## ordered Hf$_{0.5}$Ti$_{0.5}$N (space group #166), temperature: 1600
PET-MAD, by classical dynamics at 300 K results
linear CTE at 300 K (MD, universal potential): 9.4 10⁻⁶/K

## Hf$_{5}$CN$_{4}$ (space group #166), temperature: 1600
PET-MAD, by classical dynamics at 300 K results
linear CTE at 300 K (MD, universal potential): 8.7 10⁻⁶/K

## NbV$_{2}$C$_{2}$ (space group #166), temperature: 1600
PET-MAD, by classical dynamics at 300 K results
linear CTE at 300 K (MD, universal potential): 8.8 10⁻⁶/K

## Hf$_{4}$CN (space group #109), temperature: 1600
PET-MAD, by classical dynamics at 300 K results
linear CTE at 300 K (MD, universal potential): 7.2 10⁻⁶/K

## FeAl$_{3}$Si$_{2}$ (space group #60), temperature: 1600
PET-MAD, by classical dynamics at 300 K results
linear CTE at 300 K (MD, universal potential): 12.5 10⁻⁶/K